Simulation summary

We ran GGA-PBEsol on Zr4Nb4Bi3Sb in Amm2 and found that its electronic density of states near the Fermi level (within about 0.4 eV) is 0.567 states/eV per atom and its maximum zone-centre phonon frequency ω_max of the modelled cell is 240.6 cm⁻¹.